Calculated properties

Calculations on orthorhombic LaCrC2 (Amm2) with PBEsol yield a softest optical mode frequency at q = 0 (negative if unstable) of 168.8 1/cm.

Calculations on tetragonal ZrTa2Fe3 (P4/mmm) with SCAN yield a DOS within ~0.2 eV of EF of 0.559 states/eV per atom, a spin polarization around the Fermi energy of 50.83 % and a maximum site-projected spin moment of 1.304 μ_B.

With r2SCAN+rVV10, we obtain for trigonal Hf4MoSe8Te2 (P3m1) a ρ_calc of 7.451 g/cc, a ⟨dNN⟩ of 2.670 angstrom, an a-axis length of 3.723 angstrom, a unit cell dimension c of 31.51 angstrom and an average of the 6 shortest interatomic distances from the Mo site of 2.608 angstrom.

Calculations on cubic TiAu (Pm-3m) (on the lattice of WAu) with r²SCAN (remark: without LO-TO splitting) yield an ω_max(Γ) of 163 1/cm.

Calculations on trigonal Cu2AsCl (P3m1) with r2SCAN+D3(BJ) yield a DOS within ~0.2 eV of EF of 0.388 states/eV per atom and a mean Fermi velocity ⟨vF⟩ of 4.822 10⁵ m/s.

With HSE06, we obtain for trigonal Ge5SnS5Te (P3m1) (remark: doubtful: it includes the strain energy of another functional's geometry) a formation enthalpy of -0.1 eV/atom.

Calculations on tetragonal NiCuAl2 (P4/mmm) with PBEsol yield a bulk modulus B of 152 GPa.

Calculations on monoclinic NiAl2S4 (C2/m) (on the lattice of NiCr2S4) with r²SCAN yield a DOS within ~0.2 eV of EF of 0.415 states/eV per atom.

Calculations on rhombohedral AgNCO (R3m) with optB88-vdW (remark: without LO-TO splitting) yield an ω_max(Γ) of 2104 1/cm.

With r²SCAN, we obtain for MgHg4STe4 (I-4m2) a bulk modulus B of 42 GPa.

With vdW-DF-cx, we obtain for ilmenite-type LiNbO3 (R-3) (+1.5% uniaxial strain along [1-100]) (remark: doubtful) a hole effective mass mh* harmonically averaged over directions of 1.797 m_e.

With r²SCAN, we obtain for rhombohedral Ga7P4Sb3 (R3m) (+1.5% biaxial strain in the (11-20) plane, other dimensions held) a ⟨dNN⟩ of 2.452 angstrom, a shortest Sb–X distance (X in the first shell) of 2.577 angstrom and a longest center-to-vertex distance in the Sb coordination polyhedron of 2.697 angstrom.